DFT results

r2SCAN+rVV10 gives a surface Mo atom (bonded to 10 Mo, and to Si of the adsorbate; level with the adsorbate-free surface's top heavy atom; one of 4 alike) beside reacted SiBr4 (split into BrSi (on Mo) and 3 × Br (on Mo)) on bare Mo(110) (coverage 0.89 per nm²) (remark: other products may be lower) a shortest bond length Mo-Mo of 2.64 Å, a longest bond length Mo-Mo of 3.29 Å and a bond length Mo-Si (to the adsorbate) of 2.44 Å.